Calculated properties

[GGA-PBEsol] CaC₂-II [No. 15]: calculated band gap = 1.73 eV
[HSEsol] tetragonal Sr₄AsBiO [No. 107], constrained to the Sr₄SbBiO lattice: calculated band gap = 1.51 eV
[HSE12s] orthorhombic HfZrCo₂Zn [No. 44], under uniaxial strain of +0.75% in the [010] direction: calculated band gap = 0.00 eV
[SCAN] cubic CdS [No. 216], (111) plane strained biaxially by +3%: calculated band gap = 1.21 eV [expt.: unstrained CdS (sphalerite, F-43m): band gap = 2.42 eV (298 K)]
[HSE] tetragonal Sr₂Fe₂OS₂Cl₂ [No. 139], under uniaxial strain of +2% in the [001] direction (remark: doubtful): calculated band gap = 1.93 eV
[B1WC] rhombohedral Sc₂InGaN₄ [No. 160]: calculated band gap = 2.10 eV
[HSE] TiPtAl [P63/mmc], +2.4% uniaxial strain along [11-20]: calculated band gap = 0.00 eV
[GGA-PBEsol] triclinic Hf₂TaNb₅S₁₂ [No. 1]: calculated band gap = 0.31 eV
[HSE06+D3(BJ)] monoclinic HfSn₂Se₄Te₂ [No. 12] (remark: doubtful: it relaxed to a cell whose proportions differ from the given one's by over 8%): calculated band gap = 0.00 eV
[evGW0@r²SCAN] BiBr3 [C2/m]: calculated band gap = 4.21 eV
[HSE] monoclinic Mg₂BN₂I [No. 15]: calculated band gap = 4.51 eV
[DFT-LDA] Hf4SSe5Te2 [Pm]: calculated band gap = 0.00 eV